| Formula | Space group | Case | Theory | Result |
|---|---|---|---|---|
| Pu2NiSb4 | P-4m2 | Mössbauer hyperfine parameters of 121Sb | r²SCAN+rVV10 | site-averaged isomer shift δIS (rel. to InSb) 0.05 mm/s |
| BaCa2MgSe4 | Cmcm | - | r²SCAN+rVV10 | first-neighbor distance r(Mg–Se) 2.50 Å; first-neighbor distance r(Ca–Se) 2.88 Å; first-neighbor distance r(Ba–Se) 3.29 Å |